First-principles data

1. the reaction CH3C(O)O* → CH3CO* + O* on Cu(111): r2SCAN+rVV10//rev-vdW-DF2 (remark: the same calculation in rev-vdW-DF2 missed its lab check) energy barrier for the surface reaction from the adsorbed initial state 1.77 eV
2. AlN(0001), with NH2 on three in four of the top Al atoms and NH3 on the rest, reaction N-H* + Ru(dmpd)2 → N-Ru(dmpd)* + Hdmpd (Ru(dmpd)2 = bis(2,4-dimethylpentadienyl)ruthenium), 1.00 nm² cell, gas at 10 Pa: transition-state theory on HSE06-D3(BJ)//r2SCAN+rVV10 (remark: r2SCAN+rVV10 missed its lab check on sticking probabilities; a lower path may exist; an upper limit; the polar slab has an unscreened field) log10(r_net / s⁻¹) per site at 150 °C, competing reactions neglected -27.9, log10(r_net / s⁻¹) per site at 250 °C, competing reactions neglected -22.7, log10(r_net / s⁻¹) per site at 350 °C, competing reactions neglected -19.2, log10(r_net / s⁻¹) per site at 450 °C, competing reactions neglected -16.6
3. amorphous multicomponent oxide with In, Ga and Zn cations in a mole ratio of 4:2:3, O atom (bonded to 1 In, 1 Ga and 1 Zn; 3.23 Å from the defect) at an O vacancy holding one H (charge -1; as H on metal; the missing O was bonded to 1 In, 1 Ga and 2 Zn; nearest metals Zn at 1.6 Å, In at 2.0 Å, In at 2.2 Å, Zn at 2.3 Å and Ga at 3.0 Å): HSE06 on r2SCAN geometries (remark: such values missed their lab check; a learned potential made the glass; it may ionize in a larger cell; metals trap two of the electrons, and in HSE06 such forms are almost never as stable as charge +1) ¹⁷O quadrupole coupling C_Q (eQV_zz/h) 6.06 MHz
4. amorphous SiO₂ containing one OH for every six silicon atoms (simulated as Si₃₆O₇₅H₆), one NH3 molecule, deepest energy well in a single cell, centered 1.99 Å from the closest atom of the undisturbed matrix, with a closest contact of 1.57 Å between N and H: r2SCAN on r2SCAN+rVV10 geometries (remark: not checked against measurements; the glass is a bond-switching model) insertion energy (from the gas phase, negative when bound) -0.51 eV
5. free-standing (010) slab of polar orthorhombic (Pca21) ZrO₂ with 6 cation layers, polarization along c, HCl adsorbed on both sides, 2 per side per 27 Å² surface cell: one-shot HSE06 on r2SCAN+rVV10 orbitals and geometries (remark: not checked against measurements; sensitive to the arrangement of H; the k-mesh can miss a band edge) electron affinity (EA) based on the bulk conduction band edge, averaged over the top and bottom surfaces 3.87 eV
6. C₂H₆ on O-terminated TiN(111), with 1 ML O in the next-layer N sites and 1/3 of the O atoms capped by H, molecularly adsorbed at 1.08 per nm²: r2SCAN+rVV10 (remark: an idealized termination) E_def(surface) 0.00 eV, deformation energy of the adsorbate 0.01 eV, adsorbate-surface interaction energy relative to the deformed fragments -0.30 eV, non-local van der Waals contribution to the adsorption energy -0.18 eV
7. β-Si₃N₄ in P6₃/m, rhenium-for-silicon substitution (ReSi), spin-polarized, total moment 1 μB at charge state -2 and 0 μB at charge state -3: HSE06 (remark: one charge is never the lowest (negative U); such values missed their lab check) emission FWHM at 0 K for electron capture in charge state -2 0.47 eV, luminescence band width at 0 K for capture of a hole by the defect with charge -3 0.50 eV
8. Re₂Sc₅C₇ in Cmmm, after r2SCAN structural relaxation, unit cell with c < a < b: r2SCAN + SOC product of bulk resistivity and electron mean free path for current along a, with constant mean free path 17.0 ×10⁻¹⁶ Ω m², resistivity–mean free path product for transport along b, constant-λ approximation 149 ×10⁻¹⁶ Ω m², resistivity–mean free path product for transport along c, constant-λ approximation 25.5 ×10⁻¹⁶ Ω m², ρλ (constant λ, from direction-averaged σ) 28.6 ×10⁻¹⁶ Ω m²
9. gaseous Ni(acac)2, acac: acetylacetonate: r2SCAN-D4//PBE0-D3(BJ) (remark: the program warned about an electronic state; a ground state's spin is unsure) energy of the triplet relative to the broken-symmetry singlet 22.2 kJ/mol
10. Σ3 (112)[1-10] symmetric tilt grain boundary in L12 Al3Sc: RPBE (remark: not checked against measurements) excess energy of the grain boundary per unit area 0.765 J/m²
11. Si3≡Si• dangling bond near the Al₂O₃/Si(001) interface, 0.9 Å into the Si from interface 1, the upper (001) face of Si against Al2O3, total charge 0, reaction: Si• + H2O → Si-OH + H: LC-ωPBE + transition-state theory with a kT/h prefactor (remark: one path at one site in one model; the bonds that change differ from those named; the released atom ends up bonded, not free; not checked against measurements) common logarithm of the zero-point-corrected back-reaction rate in s⁻¹ at 125 °C -14.7, common logarithm of the zero-point-corrected back-reaction rate in s⁻¹ at 400 °C -3.2
12. diamond cubic Si in Fd-3m, interstitial P: HSE06 (remark: a lower state may be missing; a charge may not be stable; this method missed its lab check on levels) zero-phonon line (ZPL) for hole capture at q = 0 0.58 eV, dFC (hole capture, initial charge state 0) 0.52 eV, mean energy of the phonons coupled to hole capture by a centre of charge 0 19 meV, lower bound on the electron–phonon coupling strength (Huang–Rhys S) for hole capture at defect charge 0 26.8, classical activation energy for non-radiative capture of a hole by the defect with charge 0 0.00 eV